r2SCAN+rVV10 run on Pm-3m NbIr3(110) on C2/m Al2O3(100) finished: shortest distance across the interface = 2.21 Å, interface dipole potential step ΔV = 0.850 eV
r2SCAN with hybrid band edges run on amorphous Y0.7Ti0.3O1.2N0.3 on GaN (remark: a learned potential made the glass; this method failed a lab check: barrier for electrons) finished: conduction band offset (barrier for electrons) = 1.04 eV
r2SCAN+rVV10 with HSE06 band edges run on AcCl3(11-20) on SnO2(100) finished: valence band offset (AcCl3 relative to SnO2) = 0.354 eV, conduction band offset (AcCl3 relative to SnO2) = 3.78 eV
r2SCAN+rVV10 run on bilayer with CF on top of BiTeCl finished: binding energy Eb = 10.7 meV Å⁻², vdW gap width = 2.91 Å
r2SCAN+rVV10 with HSE06 band edges run on PbZrO3(001) on PdSe2(001) finished: valence band offset (PbZrO3 relative to PdSe2) = -0.765 eV
r2SCAN+rVV10 run on TaAs(103) on Cu2SiSe3(010) finished: shortest distance across the interface = 2.32 Å, interface dipole potential step ΔV = -0.130 eV
r2SCAN+rVV10 with HSE06 band edges run on Cmcm BaPdS2(010) on F-43m ZnSe(110) finished: valence band offset (BaPdS2 relative to ZnSe) = -0.174 eV, conduction band offset (BaPdS2 relative to ZnSe) = -1.31 eV
r2SCAN+rVV10 with HSE06 band edges run on SrBi2Ta2O9(100) on Bi2TeO6(010) finished: valence band offset (SrBi2Ta2O9 relative to Bi2TeO6) = 0.120 eV, conduction band offset (SrBi2Ta2O9 relative to Bi2TeO6) = 0.890 eV